Simulation summary

[DFT (r2SCAN)] Fe2Ni2Cu (space group C2/m, No. 12): atomic volume = 11.3 Å3/atom
[DFT (r2SCAN)] Ti2Rh5ZnB2 (space group P4/mbm, No. 127): atomic volume = 12.5 Å3/atom
[DFT (r2SCAN)] Y3Rh4Zn (space group R-3m, No. 166): atomic volume = 18.2 Å3/atom
[DFT (r2SCAN)] Zr3AuO (space group Cmcm, No. 63): atomic volume = 17.5 Å3/atom
[r2SCAN+rVV10] Ca4Sb2N (space group I4/mmm): atomic volume = 25.8 Å3/atom
[DFT (r2SCAN)] LaMg5Sn2 (space group Immm, No. 71): atomic volume = 25.8 Å3/atom
[r2SCAN+rVV10] CsCmSiS4 (space group Pnma, No. 62): atomic volume = 26.8 Å3/atom
[DFT (r2SCAN)] Mg5CuZn4 (space group P4/mmm, No. 123): atomic volume = 16.9 Å3/atom
[DFT (r2SCAN)] Y4AuCSb (space group Cmcm, No. 63): atomic volume = 24.9 Å3/atom
[r2SCAN+U] K2PtNp3O12 (space group R-3m, No. 166): atomic volume = 17.3 Å3/atom
[DFT (r2SCAN)] Y2ScZn3 (space group P4/mmm, No. 123): atomic volume = 21.2 Å3/atom
[DFT (r2SCAN)] Cu3Te2S2 (space group C2/m, No. 12): atomic volume = 20.4 Å3/atom
[DFT (r2SCAN)] Ca2RuGa3 (space group P63/mmc, No. 194): atomic volume = 19.2 Å3/atom
[r2SCAN+rVV10] BaLa2Ge2S8 (space group Cc, No. 9): atomic volume = 25.7 Å3/atom
[DFT (r2SCAN)] La2TiPt4Ge3 (space group P-4m2): atomic volume = 19.6 Å3/atom
[r2SCAN+rVV10] CsKZrSe3 (space group C2/c, No. 15): atomic volume = 34.5 Å3/atom
[DFT (r2SCAN)] Ti3NSe3 (space group P21/m): atomic volume = 17.1 Å3/atom
[DFT (r2SCAN)] Si(PO4)(OH) (space group C2/c, No. 15): atomic volume = 8.8 Å3/atom
[DFT (r2SCAN)] Pd12Sn3As (space group P4/mmm, No. 123): atomic volume = 15.8 Å3/atom
[r2SCAN+U] KAgUCl6 (space group P-31c, No. 163): atomic volume = 31.8 Å3/atom
[r2SCAN+rVV10] KFeP (space group P4/nmm, No. 129): atomic volume = 26.2 Å3/atom
[DFT (r2SCAN)] Sc2CoNiAl (space group Imm2): atomic volume = 15.8 Å3/atom
[r2SCAN+rVV10] C10H9Cl4N3Pt (space group P21/m, No. 11): atomic volume = 11.8 Å3/atom
[DFT (r2SCAN)] CaHf2F11 (space group Ibam, No. 72): atomic volume = 14.9 Å3/atom